Crystal & Symmetry & Case & Method & Remark & Result \\
\hline
silicon (Si) & Fd$\bar{3}$m & ordered alloy formed by replacing 1 out of every 16 Si atoms with Sb, electrically neutral F$\bar{4}$3m cell of Si$_{15}$Sb, tensile test along [111], fully relaxed apart from the imposed strain & r2SCAN & - & transverse strain perpendicular to the loading direction and to [1$\bar{1}$0] at 1% tensile strain -0.2 %; transverse strain perpendicular to the loading direction and to [1$\bar{1}$0] at 2.5% tensile strain -0.6 %; transverse strain perpendicular to the loading direction and to [1$\bar{1}$0] at 5% tensile strain -1.1 %; transverse strain perpendicular to the loading direction and to [1$\bar{1}$0] at 7.5% tensile strain -1.4 %; transverse strain perpendicular to the loading direction and to [1$\bar{1}$0] at 10% tensile strain -1.6 %; transverse strain perpendicular to the loading direction and to [1$\bar{1}$0] at 12.5% tensile strain -1.8 % \\
alumina (Al$_{2}$O$_{3}$) & R$\bar{3}$c & corundum structure, uniaxial compression along [0001], all other stress components relaxed & r2SCAN & - & lateral strain in the [2$\bar{1}$$\bar{1}$0] direction at 0.8% axial compression 0.2 %; lateral strain in the [2$\bar{1}$$\bar{1}$0] direction at 2% axial compression 0.4 %; lateral strain in the [2$\bar{1}$$\bar{1}$0] direction at 4% axial compression 0.8 %; lateral strain in the [2$\bar{1}$$\bar{1}$0] direction at 6% axial compression 1.3 %; lateral strain in the [2$\bar{1}$$\bar{1}$0] direction at 8% axial compression 1.8 %; lateral strain in the [2$\bar{1}$$\bar{1}$0] direction at 10% axial compression 2.3 % \\
niobium trialuminide (NbAl$_{3}$) & I4/mmm & D022 structure, in tension along [110], other stresses relaxed & r2SCAN & - & transverse strain along [001] at 1% tensile strain -0.2 %; transverse strain along [001] at 2.5% tensile strain -0.4 %; transverse strain along [001] at 5% tensile strain -0.8 %; transverse strain along [001] at 7.5% tensile strain -1.2 %; transverse strain along [001] at 10% tensile strain -1.7 %; transverse strain along [001] at 12.5% tensile strain -2.1 % \\
silicon carbide (SiC) & P6$_{3}$mc & 4H, uniaxial compressive stress along [2$\bar{1}$$\bar{1}$0] & r2SCAN & - & transverse strain perpendicular to the loading direction and to [0001] at 12% compressive strain 2.2 %; transverse strain perpendicular to the loading direction and to [0001] at 14% compressive strain 2.5 %; transverse strain perpendicular to the loading direction and to [0001] at 16% compressive strain 2.8 % \\
Cu & Fm-3m & under a constant hydrostatic pressure of 8 GPa, in tension along [100], other stresses relaxed, stress and strain counted from the hydrostatic state & r2SCAN & past the first instability in r2SCAN & transverse strain perpendicular to the loading direction and to [010] at 25% tensile strain -5.8 %; transverse strain perpendicular to the loading direction and to [010] at 27.5% tensile strain -6.1 %; transverse strain perpendicular to the loading direction and to [010] at 30% tensile strain -6.3 %; transverse strain perpendicular to the loading direction and to [010] at 32.5% tensile strain -6.5 %; transverse strain perpendicular to the loading direction and to [010] at 35% tensile strain -6.7 %; transverse strain perpendicular to the loading direction and to [010] at 37.5% tensile strain -6.8 % \\
InSb & F-43m & in tension along [100], other stresses relaxed & r2SCAN & - & transverse strain along [010] at 30% tensile strain -7.5 %; transverse strain along [010] at 32.5% tensile strain -8.5 % \\
aluminum nitride (AlN) & P6$_{3}$mc & ordered alloy formed by replacing 1 out of every 4 Al atoms with B, WZ structure, P3m1 Al$_{3}$BN$_{4}$ cell, charge state q = 0, B substituted on whole (0001) planes, tension ∥ [0001], other σ$_{ij}$ = 0 & r2SCAN & - & transverse strain perpendicular to the loading direction and to [2$\bar{1}$$\bar{1}$0] at 1% tensile strain -0.2 %; transverse strain perpendicular to the loading direction and to [2$\bar{1}$$\bar{1}$0] at 2.5% tensile strain -0.4 %; transverse strain perpendicular to the loading direction and to [2$\bar{1}$$\bar{1}$0] at 5% tensile strain -0.8 %; transverse strain perpendicular to the loading direction and to [2$\bar{1}$$\bar{1}$0] at 7.5% tensile strain -1.0 %; transverse strain perpendicular to the loading direction and to [2$\bar{1}$$\bar{1}$0] at 10% tensile strain -1.2 %; transverse strain perpendicular to the loading direction and to [2$\bar{1}$$\bar{1}$0] at 12.5% tensile strain -1.3 % \\
gallium arsenide (GaAs) & F$\bar{4}$3m & tensile axis ∥ [111], all other σ$_{ij}$ = 0 & r2SCAN & - & transverse strain perpendicular to the loading direction and to [1$\bar{1}$0] at 1% tensile strain -0.2 %; transverse strain perpendicular to the loading direction and to [1$\bar{1}$0] at 2.5% tensile strain -0.4 %; transverse strain perpendicular to the loading direction and to [1$\bar{1}$0] at 5% tensile strain -0.7 %; transverse strain perpendicular to the loading direction and to [1$\bar{1}$0] at 7.5% tensile strain -1.0 %; transverse strain perpendicular to the loading direction and to [1$\bar{1}$0] at 10% tensile strain -1.2 %; transverse strain perpendicular to the loading direction and to [1$\bar{1}$0] at 12.5% tensile strain -1.3 % \\